compound  case  method  remark  Zn 2p core-level shift (CLS) from the mean Zn binding energy in the pristine film [eV]
InGaZnO4 (amorphous, low density, 5.53 g/cm³)  Zn atom (neighbours O at 1.87, 1.94, 2.01 and 2.14 Å; nearest metal Ga at 2.90 Å), defect-free, quenched sample 6  r2SCAN ΔSCF  not checked against measurements; a learned potential made the glass  0.35